Calculated properties

Compound & Space group & Case & Theory & Remark & Result \\
\hline
Cp adlayer on Si-terminated Mo$_3$Si(110) & - & A = 2.03 nm² & r²SCAN+rVV10//rev-vdW-DF2 & not checked against measurements & mean reaction energy per adsorbate for forming the adlayer from CH$_4$(g) and H$_2$(g), at 0.5 nm⁻² 5.88 eV; mean reaction energy per adsorbate for forming the adlayer from CH$_4$(g) and H$_2$(g), at 1.5 nm⁻² 5.92 eV; mean reaction energy per adsorbate for forming the adlayer from CH$_4$(g) and H$_2$(g), at 2.0 nm⁻² 5.93 eV; mean reaction energy per adsorbate for forming the adlayer from CH$_4$(g) and H$_2$(g), at 2.5 nm⁻² 5.96 eV; mean reaction energy per adsorbate for forming the adlayer from CH$_4$(g) and H$_2$(g), at 3.0 nm⁻² 6.04 eV; mean reaction energy per adsorbate for forming the adlayer from CH$_4$(g) and H$_2$(g), at 3.4 nm⁻² 6.12 eV \\
dissociation of adsorbed BF$_2$ into adsorbed BF and F on Ir(211) & - & - & RPBE//rev-vdW-DF2 & not checked against measurements & reaction energy at infinite separation of the adsorbed species 0.21 eV \\
pre-reactive complex of the abstraction Zn(CH$_3$)$_2$ + OH → Zn(CH$_2$)(CH$_3$) + H$_2$O in the gas phase & - & S = 1/2 & ωB97X-D3(BJ) & - & carbon–hydrogen distance for the bond that the reaction cleaves 1.09 Å; C-H Mayer bond order (bond broken by the reaction) 0.96; O–H distance (bond formed in the reaction) 2.56 Å; O-H Mayer bond order (bond formed by the reaction) 0.00 \\
tungstenite (WS$_2$) & P6$_3$/mmc & Co in an interstitial position (Co$_{\mathrm{i}}$) & HSE06 & a lower state may be missing; this method missed its lab check on levels & spectral width of the emission at T = 300 K (h⁺ capture, initial q = 0) 0.25 eV \\